Calculations on one H2 molecule in glassy Na2Si2O5 (deepest energy well in a single cell, centered 2.47 Å from the closest atom of the undisturbed matrix, with a closest contact of 2.36 Å between H and O) with rev-vdW-DF2 on r2SCAN+rVV10 geometries (remark: not checked against measurements; a learned potential made the glass; bonds of the glass change) yield a dissolution energy (referenced to the free gas, negative if favorable) of -0.05 eV.

Calculations on a Si atom (bonded to 3 N at 1.82 to 1.93 Å; 5.5 Å from the defect's centre; 2.1 Å into the amorphous Si3N4 from the interface) at a Si dangling bond (backed by three N) with Al in place of the Si (charge -3; spin moment 1 μB; 2.1 Å into the amorphous Si3N4 from the interface) in a stack of Si3N4 capped with SiO2 with HSE06 ΔSCF (remark: atoms' shifts narrowly missed their lab check; one small model of the interface; the mean of any spin-split line; the frozen core made Si's shifts 12% too large in test molecules) yield a silicon 2p binding energy minus its average over the interior of the amorphous Si3N4 lacking the defect of -3.07 eV.